orthorhombic ZrPtSi(010) surface (Pnma, orthorhombic) (thickness t = 7.8 Å) was studied in HSE (remark: doubtful: the k-mesh, or the interpolation on it, may be too coarse), where its work function equals 4.5 eV.